r²SCAN with HSE06 band edges predicts that substitutional Cd on the Al site in normal spinel MgAl₂O₄ (under the most favourable growth conditions for the dopant, Δμ_Cd = -1.42 eV and Δμ_Al = -6.77 eV relative to the elemental phases) (remark: not converged with the cell's size; not checked against measurements) has a formation energy with Fermi level at valence band top (charge -1) of 4.64 eV, a formation energy with Fermi level at valence band top (charge -2) of 12.57 eV and a formation energy with Fermi level in mid gap of 1.05 eV. r²SCAN+rVV10 with HSE06 band edges gives substitutional In on the Ge site in Ge₄Se₃S (P-1) (ordered alloy, Wyckoff 2i, coordinated by 1 S and 2 Se at an average distance of 2.53 Å, most favourable growth limit, chemical potentials relative to the elemental phases of -1.13 eV (In) and 0 eV (Ge)) (remark: not checked against measurements) a formation energy with Fermi level at valence band top (charge 0) of 0.91 eV, a formation energy with Fermi level at valence band top (charge -1) of 1.40 eV and a formation energy with Fermi level in mid gap of 0.68 eV. r²SCAN with HSE06 band edges predicts that an interstitial Au atom in C40 MoSi₂ (at the chemical-potential limit giving the lowest formation energy, Δμ(Au) = 0 eV (elemental reference)) (remark: an unsure finite-size correction; a lower state may be missing; the defect may not keep this charge in a larger cell; not checked against measurements) has a formation energy with Fermi level at valence band top (charge -2) of 7.99 eV and a formation energy with Fermi level at valence band top (charge -3) of 8.73 eV. r²SCAN+rVV10 with HSE06 band edges predicts that substitutional Pd on the Bi site in BiSbTe₃ (P2/m) (atomically ordered alloy, growth limit most favourable to defect formation, palladium and bismuth chemical potentials of -0.87 and -0.54 eV, respectively, measured from the elements) (remark: an unsure finite-size correction; not checked against measurements) has a formation energy with Fermi level at valence band top (charge 0) of 1.30 eV, a formation energy with Fermi level at valence band top (charge -1) of 1.39 eV, a formation energy with Fermi level at valence band top (charge -2) of 1.87 eV, a formation energy with Fermi level at valence band top (charge -3) of 2.21 eV and a formation energy with Fermi level in mid gap of 1.09 eV. r²SCAN+rVV10 with HSE06 band edges + a hydrogenic model with r²SCAN's band mass gives an interstitial Au atom in zincblende InSb (F-43m) (at the chemical-potential limit giving the lowest formation energy, Δμ(Au) = -0.14 eV (elemental reference)) (remark: an unsure finite-size correction; a lower state may be missing; not checked against measurements) a formation energy with Fermi level at valence band top (charge 0) of 1.25 eV. r²SCAN with HSE06 band edges predicts that substitutional Gd on the Ga site in Ga₃AlP₄ (P-43m) (atomically ordered alloy, growth limit most favourable to defect formation, gadolinium and gallium chemical potentials of -3.63 and -0.99 eV, respectively, measured from the elements) (remark: not converged with the cell's size; the guest's 4f shell is frozen; not checked against measurements) has a formation energy with Fermi level at valence band top (charge 0) of 2.56 eV and a formation energy with Fermi level in mid gap of 2.56 eV. HSE06 gives substitutional Pd on the Si site in zircon-type ZrSiO₄ (μi = μi(pure element) for every species) (remark: a hybrid suits this metal reservoir poorly; not checked against measurements) a formation energy with Fermi level at valence band top (charge -3) of 21.77 eV and a formation energy with Fermi level at valence band top (charge -4) of 27.49 eV. r²SCAN+rVV10 with HSE06 band edges gives Nb on Mg's site in MgZnSe2 (P-4m2) (an ordered alloy, in the growth that favours it most, with chemical potentials relative to the elements of -0.41 eV for Nb and -1.45 eV for Mg) (remark: an unsure finite-size correction; not checked against measurements) a formation energy with Fermi level at valence band top (charge +3) of -1.07 eV. r²SCAN with HSE06 band edges + a polaron self-interaction correction gives K on B's site in BN (F-43m) (in the growth that favours it most, with chemical potentials relative to the elements of 0 eV for K and -1.6 eV for B) (remark: not converged with the cell's size; not checked against measurements) a formation energy with Fermi level at valence band top (charge -1) of 17.71 eV and a formation energy with Fermi level in mid gap of 14.82 eV. r²SCAN with HSE06 band edges gives substitutional Cl on the S site in Zn₄SeS₃ (P-43m) (atomically ordered alloy, growth limit most favourable to defect formation, chlorine and sulfur chemical potentials of -2.07 and -1.97 eV, respectively, measured from the elements) (remark: not checked against measurements) a formation energy with Fermi level at valence band top (charge +1) of -1.34 eV, a formation energy with Fermi level at valence band top (charge -1) of 4.40 eV and a formation energy with Fermi level in mid gap of 0.17 eV. r²SCAN+rVV10 with HSE06 band edges predicts that an interstitial Li atom in rhombohedral Bi₂Se₃ (R-3m) (at the chemical-potential limit giving the lowest formation energy, Δμ(Li) = -1.84 eV (elemental reference)) (remark: a lower state may be missing; not checked against measurements) has a formation energy with Fermi level at valence band top (charge +1) of -0.45 eV and a formation energy with Fermi level in mid gap of -0.04 eV. r²SCAN with HSE06 band edges gives an Y substitutional in c-Si (under the most favourable growth conditions for the dopant, Δμ_Y = -1.94 eV and Δμ_Si = 0 eV relative to the elemental phases) (remark: not converged with the cell's size; not checked against measurements) a formation energy with Fermi level at valence band top (charge +2) of 4.20 eV. HSE06 predicts that substitutional Li on the Al site in cubic AlAs (μi = μi(pure element) for every species) (remark: not checked against measurements) has a formation energy with Fermi level at valence band top (charge 0) of 2.58 eV. HSE06 predicts that interstitial B in MgZn7Se8 (F-43m) (an ordered alloy, with the pure elements as reservoirs) (remark: a lower state may be missing; the guest may have taken a host atom's site; not checked against measurements) has a formation energy with Fermi level at valence band top (charge +3) of 0.58 eV. r²SCAN+rVV10 with HSE06 band edges predicts that substitutional Cr on the Mo site in 2H-MoTe₂ (under the most favourable growth conditions for the dopant, Δμ_Cr = -1.16 eV and Δμ_Mo = -0.92 eV relative to the elemental phases) (remark: not checked against measurements) has a formation energy with Fermi level at valence band top (charge -1) of 1.87 eV and a formation energy with Fermi level at valence band top (charge -2) of 3.07 eV. r²SCAN with HSE06 band edges predicts that substitutional Pd on the Zn site in zincblende ZnS (under the most favourable growth conditions for the dopant, Δμ_Pd = -0.14 eV and Δμ_Zn = -1.17 eV relative to the elemental phases) (remark: the defect may not keep this charge in a larger cell; not checked against measurements) has a formation energy with Fermi level at valence band top (charge +2) of 1.44 eV. r²SCAN with HSE06 band edges gives substitutional Re on the Mg site in MgZn₃Se₄ (P-43m) (ordered alloy, Δμ_Re = 0 eV and Δμ_Mg = 0 eV relative to the elemental phases) (remark: an unsure finite-size correction; not checked against measurements) a formation energy with Fermi level at valence band top (charge +3) of 2.97 eV. HSE06 predicts that an interstitial Au atom in 3C-SiC (μi = μi(pure element) for every species) (remark: a lower state may be missing; the guest may have taken a host atom's site; not checked against measurements) has a formation energy with Fermi level at valence band top (charge +2) of 7.59 eV. r²SCAN with HSE06 band edges gives Bi on Ge's site in rutile GeO2 (P42/mnm) (in the growth that favours it most, with chemical potentials relative to the elements of -1.87 eV for Bi and -3.25 eV for Ge) (remark: not checked against measurements) a formation energy with Fermi level at valence band top (charge +1) of 0.88 eV, a formation energy with Fermi level at valence band top (charge 0) of 3.62 eV, a formation energy with Fermi level at valence band top (charge -1) of 6.71 eV and a formation energy with Fermi level in mid gap of 2.75 eV. r²SCAN with HSE06 band edges + a hydrogenic model with r²SCAN's band mass predicts that substitutional Li on the Al site in Ga₇AlAs₈ (F-43m) (atomically ordered alloy, growth limit most favourable to defect formation, lithium and aluminum chemical potentials of -1.15 and -1.23 eV, respectively, measured from the elements) (remark: not checked against measurements) has a formation energy with Fermi level at valence band top (charge 0) of 2.33 eV and a formation energy with Fermi level at valence band top (charge -1) of 2.36 eV. r²SCAN+rVV10 with HSE06 band edges gives substitutional Ag on the Al site in GaAlSb₂ (P-4m2) (atomically ordered alloy, growth limit most favourable to defect formation, silver and aluminum chemical potentials of 0 and -0.48 eV, respectively, measured from the elements) (remark: not checked against measurements) a formation energy with Fermi level at valence band top (charge -1) of 2.04 eV, a formation energy with Fermi level at valence band top (charge -2) of 2.50 eV and a formation energy with Fermi level in mid gap of 1.41 eV. HSE06 predicts that an interstitial F atom in wurtzite CdSe (P6₃mc) (μi = μi(pure element) for every species) (remark: a lower state may be missing; not checked against measurements) has a formation energy with Fermi level at valence band top (charge +1) of -1.64 eV. HSE06 predicts that substitutional Y on the Te site in α-TeO₂ (P4₁2₁2) (μi = μi(pure element) for every species) (remark: a hybrid suits this metal reservoir poorly; not checked against measurements) has a formation energy with Fermi level at valence band top (charge +3) of -8.10 eV, a formation energy with Fermi level at valence band top (charge +2) of -7.76 eV and a formation energy with Fermi level at valence band top (charge +1) of -6.84 eV. r²SCAN with HSE06 band edges predicts that substitutional Au on the Mg site in MgZnO₂ (Pmc2₁) (atomically ordered alloy, growth limit most favourable to defect formation, gold and magnesium chemical potentials of 0 and -4.85 eV, respectively, measured from the elements) (remark: not converged with the cell's size; the host itself is unstable; the chemical potentials are unsure; not checked against measurements) has a formation energy with Fermi level at valence band top (charge +2) of 0.60 eV. r²SCAN with HSE06 band edges predicts that substitutional Au on the Al site in GaAl₃P₄ (P-43m) (atomically ordered alloy, growth limit most favourable to defect formation, gold and aluminum chemical potentials of 0 and -1.18 eV, respectively, measured from the elements) (remark: not converged with the cell's size; not checked against measurements) has a formation energy with Fermi level at valence band top (charge +2) of 1.93 eV. r²SCAN with HSE06 band edges + a hydrogenic model with r²SCAN's band mass gives an interstitial Ag atom in alpha-Ga₂O₃ (R-3c) (at the chemical-potential limit giving the lowest formation energy, Δμ(Ag) = 0 eV (elemental reference)) (remark: a lower state may be missing; not checked against measurements) a formation energy with Fermi level at valence band top (charge 0) of 7.63 eV. r²SCAN with HSE06 band edges gives substitutional Ni on the In site in InAl₃P₄ (P-43m) (atomically ordered alloy, growth limit most favourable to defect formation, nickel and indium chemical potentials of -0.66 and -0.45 eV, respectively, measured from the elements) (remark: not converged with the cell's size; not checked against measurements) a formation energy with Fermi level at valence band top (charge +1) of 1.92 eV. r²SCAN+rVV10 with HSE06 band edges gives substitutional Se on the Te site in cubic CdTe (under the most favourable growth conditions for the dopant, Δμ_Se = -0.42 eV and Δμ_Te = 0 eV relative to the elemental phases) (remark: not checked against measurements) a formation energy with Fermi level at valence band top (charge 0) of 0.09 eV and a formation energy with Fermi level in mid gap of 0.09 eV. r²SCAN with HSE06 band edges predicts that Sc on B's site in zinc-blende BP (F-43m) (in the growth that favours it most, with chemical potentials relative to the elements of -3.39 eV for Sc and -0.96 eV for B) (remark: not converged with the cell's size; not checked against measurements) has a formation energy with Fermi level at valence band top (charge +2) of 5.41 eV, a formation energy with Fermi level at valence band top (charge +1) of 5.73 eV, a formation energy with Fermi level at valence band top (charge 0) of 6.33 eV, a formation energy with Fermi level at valence band top (charge -1) of 8.86 eV and a formation energy with Fermi level in mid gap of 6.33 eV. r²SCAN with HSE06 band edges predicts that substitutional Sc on the Li site in ferroelectric LiNbO₃ (under the most favourable growth conditions for the dopant, Δμ_Sc = -4.38 eV and Δμ_Li = -1.75 eV relative to the elemental phases) (remark: not checked against measurements) has a formation energy with Fermi level at valence band top (charge +2) of -7.41 eV and a formation energy with Fermi level in mid gap of -2.38 eV. HSE06 predicts that substitutional As on the O site in HfZrO₄ (Cmmm) (at the 4g Wyckoff position with 1 Hf and 2 Zr nearest neighbors averaging 2.10 Å, chemical potentials fixed at their pure-element values) (remark: an unsure finite-size correction; not checked against measurements) has a formation energy with Fermi level at valence band top (charge +7) of -7.12 eV. r²SCAN+rVV10 with HSE06 band edges gives an interstitial Au atom in alpha-As₂Te₃ (C2/m) (μ_Au = 0 eV referenced to elemental Au) (remark: a lower state may be missing; the defect may not keep this charge in a larger cell; not checked against measurements) a formation energy with Fermi level at valence band top (charge +4) of 0.75 eV and a formation energy with Fermi level at valence band top (charge +2) of 0.55 eV.